Relaxed structures from a DFT study of these cases:
- a (110) superlattice of perovskite BaTiO3 and BaSnO3; 2 and 2 cation planes in turn, stress-free
- perovskite BaSnO3; stress-free

They can include metastable forms, forms that only their symmetry keeps from distorting, and reference structures, such as a clean host or a free molecule. Many lattices were held, and may come from another functional. Learned potentials proposed many of the starting structures, and made any amorphous part.

A crystal, started in the perovskite structure (Ba2SnTiO6), loosely relaxed in PBEsol with the lattice free:
{"group": "P2_1/m", "cell": {"a": 4.104, "b": 5.704, "c": 11.415, "beta": 90.1}, "sites": [["Ba", "2e", 0.4963, 0.25, 0.6286], ["Ba", "2e", 0.4974, 0.75, 0.8794], ["O", "2a", 0, 0, 0], ["O", "2c", 0, 0, 0.5], ["O", "2e", 0.4785, 0.75, 0.1211], ["O", "2e", 0.4983, 0.25, 0.3701], ["O", "4f", 0.0064, 0.0085, 0.7568], ["Sn", "2e", 0.0013, 0.75, 0.6293], ["Ti", "2e", 0.0325, 0.75, 0.1218]]}

A crystal, started in the perovskite structure (Ba2SnTiO6), relaxed in PBEsol with the lattice free:
{"group": "Pma2", "cell": {"a": 5.702, "b": 11.412, "c": 4.109}, "sites": [["Ba", "2c", 0.25, 0.1207, 0.0109], ["Ba", "2c", 0.25, 0.6286, 0.0015], ["O", "2a", 0, 0, 0.4906], ["O", "2b", 0, 0.5, 0.497], ["O", "2c", 0.25, 0.3702, 0.9971], ["O", "2c", 0.25, 0.8794, 0.9751], ["O", "4d", 0.0087, 0.7568, 0.4918], ["Sn", "2c", 0.25, 0.3707, 0.498], ["Ti", "2c", 0.25, 0.8785, 0.5316]]}

A crystal, started in the perovskite structure (Ba2SnTiO6), relaxed in r2SCAN+rVV10 with the lattice free:
{"group": "Pma2", "cell": {"a": 5.712, "b": 11.431, "c": 4.114}, "sites": [["Ba", "2c", 0.25, 0.1212, 0.0093], ["Ba", "2c", 0.25, 0.6282, 0.0012], ["O", "2a", 0, 0, 0.4911], ["O", "2b", 0, 0.5, 0.4975], ["O", "2c", 0.25, 0.3709, 0.9974], ["O", "2c", 0.25, 0.8787, 0.9742], ["O", "4d", 0.0079, 0.7561, 0.4926], ["Sn", "2c", 0.25, 0.3712, 0.4982], ["Ti", "2c", 0.25, 0.8781, 0.5312]]}

A crystal, started in the perovskite structure (Ba2SnTiO6), relaxed in LDA with the lattice free:
{"group": "Pma2", "cell": {"a": 5.656, "b": 11.32, "c": 4.059}, "sites": [["Ba", "2c", 0.25, 0.1204, 0.009], ["Ba", "2c", 0.25, 0.6289, 0.0009], ["O", "2a", 0, 0, 0.4916], ["O", "2b", 0, 0.5, 0.497], ["O", "2c", 0.25, 0.3702, 0.997], ["O", "2c", 0.25, 0.8793, 0.9792], ["O", "4d", 0.0087, 0.7568, 0.4926], ["Sn", "2c", 0.25, 0.3708, 0.4977], ["Ti", "2c", 0.25, 0.8783, 0.5278]]}
